DFT results

| formula | space group | functional | smallest first-neighbour distance of molybdenum [Å] | maximum distance from Mo to its first-shell neighbors [Å] |
|---|---|---|---|---|
| MgMoSe4 | C2/c | r²SCAN+rVV10 | 2.301 | 2.799 |